ordered Bi4Te1.5Se0.5S (Pm) / rev-vdW-DF2 / energy of mixing from Bi4Se2S and Bi4Te2S in the R-3m structure 1.947 meV/atom
Bi4TeSeS (P21/m) / SCAN+rVV10 (remark: doubtful: it includes the strain energy of another functional's geometry) / energy of mixing from Bi4Se2S and Bi4Te2S in the R-3m structure 3.512 meV/atom